α-BeO, H interstitial, charge -1, C3v symmetry, local vibrational mode: the 2nd highest of 2; PBEsol at r2SCAN's lattice; vibrational frequency in the harmonic approximation: 1625 cm⁻¹
reaction 3 Rh(acac)(CO)2(g) + 8 SiH3Cl(g) → Rh3Si4(s) + 3 CH3CCH(g) + 4 SiCl2(g) + 3 CH2CO(g) + 6 CO(g) + 21/2 H2(g) + 3 H2O(g), acac: acetylacetonate; r2SCAN+rVV10//rev-vdW-DF2 (remark: this method missed its lab check, putting depositions too far uphill); ZPE-uncorrected reaction energy (electronic energies only): 15.06 eV; reaction free energy at 200 °C with each gas at 1 bar: 1.41 eV; reaction free energy at 300 °C with each gas at 1 bar: -1.16 eV; reaction free energy at 400 °C with each gas at 1 bar: -3.72 eV
a-InGaZnO (In:Ga:Zn = 10:1:1), In atom (neighbours O at 2.10, 2.13, 2.21, 2.23, 2.24 and 2.27 Å; nearest metal In at 3.19 Å), defect-free, quenched sample 4; r2SCAN (remark: not checked against measurements; a learned potential made the glass); In 1s binding energy shift in the initial-state approximation, relative to the In mean in the pristine film: -0.12 eV
otherwise bare InP(110) slab with adsorbed methanol, coverage 0.68 per nm², intact; r2SCAN+rVV10; E$_{def}$(surface): 0.08 eV; E$_{def}$(adsorbate): 0.03 eV; adsorbate-slab interaction energy, excluding deformation energies: -1.13 eV; nonlocal vdW term of the adsorption energy: -0.16 eV; ΔE$_{ZPE}$ on adsorption: 0.04 eV; highest normal-mode wavenumber of the adsorbate in the harmonic approximation: 3486 cm⁻¹